Simulation summary

With LAK on r2SCAN geometries, we obtain for an O atom (bonded to 2 In and 1 Ga; 2.89 Å from the defect) at interstitial H (charge -1; as a hydroxyl; nearest metals Ga at 2.3 Å, Ga at 2.5 Å, Zn at 2.8 Å, In at 2.9 Å and In at 3.0 Å) in non-crystalline InGaZnO4 (remark: such values missed their lab check; a learned potential made the glass; it may ionize in a larger cell; metals trap two of the electrons, and in HSE06 such forms are almost never as stable as charge +1; includes a lasting rearrangement of the glass) a quadrupole coupling C_Q of ¹⁷O of -5.00 MHz.